Calculated properties

At the DFT-PBEsol level, CaZrO3 in R-3c shows an effective mass of electrons of 0.69 mₑ.
According to HSE03+SOC, Au1 La3 N3 in P4/mmm, #123 (+1.5% [100] uniaxial strain) has a calculated Eg of 0.0 eV.
At the DFT-r2SCAN level, F6 Li2 Sn1 in P312, #149 shows a cell volume per atom of 11 Å³/atom.
At the TASK level, C5H8S3 in C2/c, #15 (remark: doubtful) shows a direction-averaged hole mass mh (harmonic mean) of 3.917 mₑ.
According to DFT-HSE06, CoNi2Ga in P4/mmm (-2% biaxial strain in the (001) plane) has a cell volume per atom of 12 Å³/atom.
At the TPSS level, AuCu5Sn6 in P-3m1 shows a density of states within about 0.4 eV of the Fermi energy of 0.331 states/eV per atom.
At the DFT-HSE06 level, Ag1 Al6 Co1 Ru2 in Amm2, #38 (pressurized to 15 GPa) shows a density of states within about 0.2 eV of the Fermi energy of 0.255 states/eV per atom.
According to DFT-PBEsol, Au2 In1 Pd1 in P3m1, #156 (-0.75% [11-20] uniaxial strain) has a cell volume per atom of 18 Å³/atom.
At the DFT (LDA) level, Cd1 Pd2 Pt5 in I4/mmm, #139 (shear strain of +5.4% between the [001] and [100] directions) shows a density of states within about 0.2 eV of the Fermi energy of 1.170 states/eV per atom.
According to DFT-r2SCAN, Cu1 In4 S1 Sb4 in R3m, #160 has a calculated density of 5.485 g cm⁻³, an average nearest-neighbor distance of 2.679 Å, a length of lattice vector a of 4.493 Å, a unit cell dimension c of 54.14 Å and a mean Cu-site bond distance (CN = 4) of 2.601 Å.
According to DFT-r2SCAN, C1 Hf4 N3 in C2/c, #15 has a ΔEf of -1.8 eV atom⁻¹.
According to DFT-r2SCAN, Ba1 Ga5 Ru2 in Immm, #71 (under biaxial strain of +1% in the (001) plane) has a longest Ga–X distance (X = first-shell neighbor) of 3.271 Å.
According to r2SCANh, C9H8BrNO2 in P-1 has a calculated Eg of 2.8 eV.
At the DFT-r2SCAN level, K3 Mg1 O12 P3 Zn2 in C2, #5 (remark: doubtful) shows a direction-averaged hole mass mh (harmonic mean) of 5.576 mₑ.
At the DFT-r2SCAN level, ZrRuCo4 in F-43m (-2% biaxial strain in the (001) plane) shows a calculated Eg of 0.0 eV.
At the DFT (LDA) level, Al1 As1 B5 N5 in P-6m2, #187 (remark: doubtful: it includes the strain energy of another functional's geometry) shows a ΔEf of -0.2 eV atom⁻¹.
According to SevenNet-0 (machine-learned potential), Ga2 Mg1 Sc4 Zn1 in P4/mmm, #123 has a cell volume per atom of 20 Å³/atom.
At the DFT-PBEsol level, Co3 Ge1 Si2 Ti3 in P-6, #174 (+3% [0001] uniaxial strain) shows a cell volume per atom of 13 Å³/atom.
At the TM level, MgCN2 in R-3m (-2% uniaxial strain along [0001]) shows a cell volume per atom of 11 Å³/atom.
At the DFT-HSE06 level, Mn4 Se8 Sn1 in R-3m, #166 (moments aligned ferromagnetically) shows a calculated Eg of 0.0 eV.
According to DFT-PBEsol, C3 Hf1 N3 Zr5 in Cm, #8 (under biaxial strain of -1.2% in the (001) plane) has a density of states within about 0.4 eV of the Fermi energy of 0.301 states/eV per atom, a ΔE vs. the undeformed cell of 5.750 meV/atom and an average in-plane stress (tensile positive) of -6.305 GPa.
According to PET-OMat-S (machine-learned potential), As3 In4 N1 in P3m1, #156 (cell parameters taken from In4NP3) has a G_VRH of 19.60 GPa, a Young's modulus (Voigt–Reuss–Hill average) of 54.55 GPa, an elastic stiffness coefficient c11 of 108.6 GPa, an elastic stiffness coefficient c12 of 70.47 GPa, an elastic stiffness coefficient c13 of 63.52 GPa and an elastic stiffness coefficient c33 of 148.0 GPa.
At the DFT-PBEsol level, Ta2W4Mo in R-3m (+2.4% uniaxial strain along [0001]) shows a density of states within about 0.2 eV of the Fermi energy of 0.371 states/eV per atom, a ΔE vs. the undeformed cell of 7.595 meV/atom and an axial stress under uniaxial loading (tensile positive) of 5.901 GPa.
At the DFT-r2SCAN level, Mn3Co5 in Pmm2 (remark: doubtful: it includes the strain energy of another functional's geometry) shows a ΔEf of 0.4 eV atom⁻¹.